r²SCAN gives wurtzite-type Al$_{0.67}$Sc$_{0.33}$N with lanthanum substituted on 4.17% of the cation sites (unstressed, disorder represented by a single Al$_{30}$Sc$_{16}$La$_2$N$_{48}$ quasirandom cell) a v$_L$ along c at constant D of 8.39 km s⁻¹.
HSE06 on r²SCAN geometries gives an O atom (bonded to 1 In, 1 Ga and 1 Zn; 1.95 Å from the defect) at interstitial H (charge -1; as a hydroxyl; nearest metals In at 2.4 Å, In at 2.5 Å, Zn at 2.6 Å, Zn at 2.8 Å and Ga at 3.1 Å) in amorphous InGaZnO4 of low density (5.24 g/cm³) (remark: such values missed their lab check; a learned potential made the glass; metals trap two of the electrons, and in HSE06 such forms are almost never as stable as charge +1; includes a lasting rearrangement of the glass) a nuclear quadrupole coupling constant C_Q of ¹⁷O of 4.92 MHz.
r²SCAN + SOC + Boltzmann transport with a constant mean free path predicts that Hf5Pd9P7 (Amm2) (r2SCAN structure, axes a < c < b) (remark: the same calculation in r2SCAN missed its lab check; so anisotropic that a polycrystal's value can lie far from the mean) has an ordinary Hall coefficient for B ∥ a and ω$_{cτ}$ ≪ 1 at 295 K (R$_H$ < 0 for electrons) of -11.8 ×10⁻¹⁰ m³/C, a low-field ordinary Hall constant at 295 K for a field applied along the b direction (positive if hole-like) of 5.08 ×10⁻¹⁰ m³/C, a low-field ordinary Hall coefficient R$_H$ at 295 K for B ∥ c of 23.3 ×10⁻¹⁰ m³/C and an orientation-averaged normal Hall coefficient at 295 K (low field, negative for n-type conduction) of 5.54 ×10⁻¹⁰ m³/C.
ωB97X-D3(BJ) gives the TaBr$_4$···SiBrCl$_3$ product complex formed by gas-phase abstraction from TaBr$_5$ by SiCl$_3$ (spin multiplicity 2) a r(Ta–Br) of the scissile bond of 2.89 angstrom, a Ta–Br Mayer BO (bond cleaved in the reaction) of 0.28, a d(Si–Br) for the bond formed by the reaction of 2.21 angstrom and a Mayer bond order of the new Si–Br bond made by the reaction of 1.11.
B3LYP-D4/C-PCM predicts that the second transition state in the aqueous cleavage of the Si-N bond of Si(NH2)2(OH)-N(SiH3)2 (a cluster model of silicon nitride) by HF with H3O⁺ (3 further explicit waters, etchant at 1 mol/L, its parts already together, associative path; at this point: 2 H transfers) has a Si–N distance to the leaving group of 1.756 angstrom and a magnitude of the imaginary wavenumber of 169 1/cm.
harmonic transition-state theory on RPBE//rev-vdW-DF2 gives the elementary step CH$_3$CH$_2$CH$_2$CH$_3$* + * → CH$_3$CH$_2$CH$_2$CH$_2$* + H* on θ-CuAl$_2$(001) with Al termination (remark: the reactant is unbound in this method, so this means little) a log10 k$_{fwd}$ (s⁻¹) at 200 °C of -4.0, a log10 k$_{fwd}$ (s⁻¹) at 300 °C of -1.2 and a log10 k$_{fwd}$ (s⁻¹) at 400 °C of 0.8.
RPBE//rev-vdW-DF2 gives breakdown of CNH already adsorbed on Al-terminated RuAl(100) into NH* and adsorbed C (remark: not checked against measurements) a ΔE of reaction with adsorbates at infinite separation of 0.24 eV.
transition-state theory on rev-vdW-DF2//r²SCAN+rVV10 predicts that the reaction Hf(NEtMe)4 → C12H31HfN4* + H* (by C-H scission; Hf(NEtMe)4 = tetrakis(ethylmethylamido)hafnium) at a full inhibitor layer of butanethiol (bound by BuSH → C4H9S* + ½ H2; 5.7 per nm²) on clean ruthenium (0001) surface (1.57 nm² supercell, gas pressure 10 Pa) (remark: not checked against measurements; from a constrained structure, not a true saddle; with estimated vibrations) has an Arrhenius activation energy referenced to the adsorbed state at 250 °C of 5.96 eV, a log10 of the first-order rate constant for reaction of the adsorbed species, in s⁻¹, at 250 °C of -47.6 and a base-10 logarithm of the reactive sticking coefficient, 250 °C of -63.6.